Task: estimate the r2SCAN+rVV10 result for amorphous Hf57W38La5 oxide (remark: a learned potential made the glass; this method failed its lab check; its conductivities tend to be low).
Answer: AF thermal conductivity at 600 K 0.685 W/mK

Q: What does r2SCAN+rVV10 give for non-crystalline Hf0.8Lu0.2O0.76N0.76 (remark: a learned potential made the glass; this method failed its lab check; its conductivities tend to be low)?
A: The AF thermal conductivity at 100 K is 0.410 W/mK, the AF thermal conductivity at 150 K is 0.542 W/mK, the AF thermal conductivity at 200 K is 0.645 W/mK, the AF thermal conductivity at 250 K is 0.721 W/mK, the AF thermal conductivity at 400 K is 0.846 W/mK and the AF thermal conductivity at 500 K is 0.884 W/mK.

Q: What does r2SCAN+rVV10 give for non-crystalline As7Te20S73 (remark: a learned potential made the glass; this method failed its lab check; its conductivities tend to be low)?
A: The AF thermal conductivity at 600 K is 0.151 W/mK.

Task: estimate the r2SCAN+rVV10 result for non-crystalline La0.6Zr0.4O1.457N0.162 (remark: a learned potential made the glass; this method failed its lab check; its conductivities tend to be low).
Answer: AF thermal conductivity at 100 K 0.421 W/mK, AF thermal conductivity at 150 K 0.567 W/mK, AF thermal conductivity at 200 K 0.666 W/mK, AF thermal conductivity at 250 K 0.732 W/mK, AF thermal conductivity at 400 K 0.828 W/mK and AF thermal conductivity at 500 K 0.856 W/mK

Q: What does r2SCAN+rVV10 give for non-crystalline 34BaO·7TiO2·59TeO2 (remark: a learned potential made the glass; this method failed its lab check; its conductivities tend to be low)?
A: The AF thermal conductivity at 100 K is 0.270 W/mK, the AF thermal conductivity at 150 K is 0.322 W/mK, the AF thermal conductivity at 200 K is 0.356 W/mK, the AF thermal conductivity at 250 K is 0.380 W/mK, the AF thermal conductivity at 400 K is 0.420 W/mK and the AF thermal conductivity at 500 K is 0.432 W/mK.

Task: estimate the r2SCAN+rVV10 result for non-crystalline 51.4TiO2·36.9GeO2·11.7Ta2O5 (remark: a learned potential made the glass; this method failed its lab check; its conductivities tend to be low).
Answer: AF thermal conductivity at 600 K 0.914 W/mK

Q: What does r2SCAN+rVV10 give for amorphous Hf63Zr27Y10 oxide (remark: a learned potential made the glass; this method failed its lab check; its conductivities tend to be low)?
A: The AF thermal conductivity at 100 K is 0.440 W/mK, the AF thermal conductivity at 150 K is 0.611 W/mK, the AF thermal conductivity at 200 K is 0.738 W/mK, the AF thermal conductivity at 250 K is 0.828 W/mK, the AF thermal conductivity at 400 K is 0.971 W/mK and the AF thermal conductivity at 500 K is 1.01 W/mK.

Task: estimate the r2SCAN+rVV10 result for non-crystalline Ge45Te16Se39 (remark: a learned potential made the glass; this method failed its lab check; its conductivities tend to be low).
Answer: AF thermal conductivity at 600 K 0.175 W/mK

Task: estimate the r2SCAN+rVV10 result for non-crystalline 86.9Al2O3·13.1SiO2 (remark: a learned potential made the glass; this method failed its lab check; its conductivities tend to be low).
Answer: AF thermal conductivity at 100 K 0.559 W/mK, AF thermal conductivity at 150 K 0.909 W/mK, AF thermal conductivity at 200 K 1.19 W/mK, AF thermal conductivity at 250 K 1.39 W/mK, AF thermal conductivity at 400 K 1.74 W/mK and AF thermal conductivity at 500 K 1.86 W/mK

Task: estimate the r2SCAN+rVV10 result for non-crystalline 39.9Al2O3·40.6TiO2·19.6HfO2 (remark: a learned potential made the glass; this method failed its lab check; its conductivities tend to be low).
Answer: AF thermal conductivity at 100 K 0.463 W/mK, AF thermal conductivity at 150 K 0.727 W/mK, AF thermal conductivity at 200 K 0.932 W/mK, AF thermal conductivity at 250 K 1.09 W/mK, AF thermal conductivity at 400 K 1.34 W/mK and AF thermal conductivity at 500 K 1.42 W/mK

Task: estimate the r2SCAN+rVV10 result for amorphous Ge12Te88 (remark: a learned potential made the glass; this method failed its lab check; its conductivities tend to be low).
Answer: AF thermal conductivity at 600 K 0.136 W/mK

Task: estimate the r2SCAN+rVV10 result for amorphous Sb42As19Se39 (remark: a learned potential made the glass; this method failed its lab check; its conductivities tend to be low).
Answer: AF thermal conductivity at 100 K 0.153 W/mK, AF thermal conductivity at 150 K 0.163 W/mK, AF thermal conductivity at 200 K 0.166 W/mK, AF thermal conductivity at 250 K 0.168 W/mK, AF thermal conductivity at 400 K 0.170 W/mK and AF thermal conductivity at 500 K 0.171 W/mK

Task: estimate the r2SCAN+rVV10 result for non-crystalline 51GeO2·49TiO2 (remark: a learned potential made the glass; this method failed its lab check; its conductivities tend to be low).
Answer: AF thermal conductivity at 600 K 0.942 W/mK

Q: What does r2SCAN+rVV10 give for non-crystalline C54H46 (at.%, ρ = 1.783 g/cm³) (remark: a learned potential made the glass; this method failed its lab check; its conductivities tend to be low)?
A: The AF thermal conductivity at 600 K is 1.30 W/mK.

Q: What does r2SCAN+rVV10 give for non-crystalline Si0.92Zr0.08O1.53N0.313 (remark: a learned potential made the glass; this method failed its lab check; its conductivities tend to be low)?
A: The AF thermal conductivity at 100 K is 0.429 W/mK, the AF thermal conductivity at 150 K is 0.619 W/mK, the AF thermal conductivity at 200 K is 0.755 W/mK, the AF thermal conductivity at 250 K is 0.856 W/mK, the AF thermal conductivity at 400 K is 1.04 W/mK and the AF thermal conductivity at 500 K is 1.11 W/mK.

Q: What does r2SCAN+rVV10 give for amorphous Si94Ca6 oxynitride with 27% N (remark: a learned potential made the glass; the cells have voids; this method failed its lab check; its conductivities tend to be low)?
A: The AF thermal conductivity at 600 K is 1.11 W/mK.

Task: estimate the r2SCAN+rVV10 result for non-crystalline 42.9Al2O3·47.1MgO·10SiO2 (remark: a learned potential made the glass; this method failed its lab check; its conductivities tend to be low).
Answer: AF thermal conductivity at 100 K 0.579 W/mK, AF thermal conductivity at 150 K 0.901 W/mK, AF thermal conductivity at 200 K 1.14 W/mK, AF thermal conductivity at 250 K 1.31 W/mK, AF thermal conductivity at 400 K 1.58 W/mK and AF thermal conductivity at 500 K 1.67 W/mK

Q: What does r2SCAN+rVV10 give for non-crystalline Al0.5Si0.5O1.548N0.135 (remark: a learned potential made the glass; this method failed its lab check; its conductivities tend to be low)?
A: The AF thermal conductivity at 600 K is 1.36 W/mK.

Q: What does r2SCAN+rVV10 give for non-crystalline In20Ge14Se50S16 (remark: a learned potential made the glass; this method failed its lab check; its conductivities tend to be low)?
A: The AF thermal conductivity at 100 K is 0.149 W/mK, the AF thermal conductivity at 150 K is 0.160 W/mK, the AF thermal conductivity at 200 K is 0.164 W/mK, the AF thermal conductivity at 250 K is 0.167 W/mK, the AF thermal conductivity at 400 K is 0.170 W/mK and the AF thermal conductivity at 500 K is 0.170 W/mK.

Q: What does r2SCAN+rVV10 give for non-crystalline (SnO2)0.52(ZnO)0.48 (remark: a learned potential made the glass; this method failed its lab check; its conductivities tend to be low)?
A: The AF thermal conductivity at 100 K is 0.457 W/mK, the AF thermal conductivity at 150 K is 0.600 W/mK, the AF thermal conductivity at 200 K is 0.696 W/mK, the AF thermal conductivity at 250 K is 0.761 W/mK, the AF thermal conductivity at 400 K is 0.862 W/mK and the AF thermal conductivity at 500 K is 0.892 W/mK.

Q: What does r2SCAN+rVV10 give for non-crystalline (ZnO)0.75(SnO2)0.25 (remark: a learned potential made the glass; this method failed its lab check; its conductivities tend to be low)?
A: The AF thermal conductivity at 600 K is 0.869 W/mK.

Task: estimate the r2SCAN+rVV10 result for non-crystalline Hf0.88Al0.12O0.95N0.66 (remark: a learned potential made the glass; this method failed its lab check; its conductivities tend to be low).
Answer: AF thermal conductivity at 600 K 0.957 W/mK

Q: What does r2SCAN+rVV10 give for non-crystalline Hf0.44Al0.29Si0.17Zr0.1O1.372N0.322 (remark: a learned potential made the glass; this method failed its lab check; its conductivities tend to be low)?
A: The AF thermal conductivity at 100 K is 0.349 W/mK, the AF thermal conductivity at 150 K is 0.498 W/mK, the AF thermal conductivity at 200 K is 0.616 W/mK, the AF thermal conductivity at 250 K is 0.704 W/mK, the AF thermal conductivity at 400 K is 0.856 W/mK and the AF thermal conductivity at 500 K is 0.906 W/mK.

Task: estimate the r2SCAN+rVV10 result for non-crystalline Ge30Sb8Te27Se35 (remark: a learned potential made the glass; this method failed its lab check; its conductivities tend to be low).
Answer: AF thermal conductivity at 600 K 0.139 W/mK